Task: estimate the r2SCAN+rVV10 result for ScNb2VB4 [P1] (P1 order with 59% unlike pairs).
Answer: calculated band gap 0.0 eV

Task: estimate the PBEsol result for Nb2ZrHfN4 [P2/m, #10] (+0.8% (001) biaxial strain).
Answer: calculated band gap 0.0 eV

Task: estimate the r2SCAN result for vacancy-ordered double perovskite Rb2TiCl6 [Fm-3m].
Answer: calculated band gap 2.5 eV

Q: What does LDA give for NbAlC2 [P63mc, #186]?
A: The calculated band gap is 0.2 eV.

Task: estimate the rSCAN result for MoSeTe [Pm, #6].
Answer: calculated band gap 0.0 eV

Q: What does PBEsol give for Hf2N2O [I4/mmm, #139] (at 4.5 GPa)?
A: The calculated band gap is 1.9 eV.

Q: What does HSE06@PBE give for GaRbH4 [I-4m2, #119]?
A: The calculated band gap is 4.9 eV.

Task: estimate the HSE06@PBE result for PbZnCl6 [R-3, #148].
Answer: calculated band gap 1.6 eV

Q: What does LAK give for ZrHfGe2Se8 [C222, #21]?
A: The calculated band gap is 0.4 eV.

When ZrSiO4 (amorphous) is measured, the band gap is 6.0 eV.
Q: What does HSE06@PBE give for ZrSiO4 [Imm2, #44]?
A: The calculated band gap is 6.5 eV.

Q: What does PBE give for HfSiC2 [P63mc] (+1.6% biaxial strain in the (0001) plane)?
A: The calculated band gap is 1.3 eV.

Task: estimate the PBE result for NbVO4 [Cmmm].
Answer: calculated band gap 0.0 eV

Q: What does HSE06@PBE give for a 2D form of Mo3SSe3Te2 (isotropic in-plane strain of +1%)?
A: The calculated band gap is 1.8 eV.

Q: What does HSE06@PBE give for PbBr4 [P-43m, #215] (lattice parameters set to SnBr4 values)?
A: The calculated band gap is 1.5 eV.

Q: What does vdW-DF-cx give for LuYSi2O7 [C2/c, #15]?
A: The calculated band gap is 4.8 eV.

Task: estimate the GW (G₀W₀@PBE) result for HgClI [P-4m2, #115].
Answer: calculated band gap 1.5 eV